Computed values

Compound, Functional, Remark, "dTS(Ta-N), breaking bond [angstrom]", Magnitude of the imaginary frequency at the transition state in the rigid-slab approximation [cm⁻¹], net Bader charge of the adsorbate at the transition state [e], Zero-point vibrational energy correction to the forward reaction barrier [eV]
the reaction Ta(N(CH3)2)2* → Ta(N(CH3)2)* + N(CH3)2* on Al-terminated Al3Ta(110), rev-vdW-DF2, -, 3.47, 44, -0.98, -0.04
Ta(CH3O)2(NH)* → Ta(CH3O)2* + NH* on the N-terminated ε-TaN(10-11) surface, rev-vdW-DF2, -, 3.22, 30, -0.48, -0.02
loss of the N(CH3)2 ligand from Ta(N(CH3)2)* to give Ta* + N(CH3)2* on the Si termination of TaSi2(10-12), rev-vdW-DF2, the surface itself rearranges, 3.13, 48, -0.10, 0.01